Simulation summary

cubic V2Dy2O7 (Fd-3m), temperature: 300 by Boltzmann equation in r2SCAN+U => r2SCAN+U average phonon linewidth-to-frequency ratio at 300 K 11.2 %